## fluorine adatom on aluminum (100)
RPBE results
remark: the same calculation in r2SCAN+rVV10 missed its lab check on barriers
hopping diffusion barrier E_hop along the lowest-barrier direction: 0.112 eV

## single Co adatom on the Ru(0001) surface whose outermost layer is one-quarter Pb
RPBE results
remark: not checked against measurements; the adatom is metastable, as it's lower once it enters or rearranges the surface; the added element's arrangement is assumed
hopping diffusion barrier E_hop along the lowest-barrier direction: 0.904 eV
barrier for replacement of a surface-layer atom by the adatom (exchange process): 0.980 eV

## a single Fe adatom on Rh(110)
PBEsol results
remark: the same calculation in r2SCAN+rVV10 missed its lab check on barriers
hopping diffusion barrier E_hop along the lowest-barrier direction: 0.452 eV
E_d (hopping, second easiest direction): 1.510 eV
barrier for replacement of a surface-layer atom by the adatom (exchange process): 0.810 eV

## gold adatom on molybdenum (100)
PBEsol results
remark: the same calculation in r2SCAN+rVV10 missed its lab check on barriers; a lower route may have been missed
hopping diffusion barrier E_hop along the lowest-barrier direction: 0.528 eV
E_d (hopping, second easiest direction): 0.574 eV